Formula; Symmetry; System; Method; Result
rhombohedral titanium nitride bromide (TiNBr); R-3m; +0.75% biaxial strain in the (0001) plane; r²SCAN+D3(BJ); "hole mass (harmonic mean over directions) 1.212 m_e; energy relative to the unstrained cell 1.188 meV/atom; mean in-plane stress, positive in tension 1.713 GPa"
Cs2MgCdAg2S4; C222; -; LDA; formation energy -0.9 eV/atom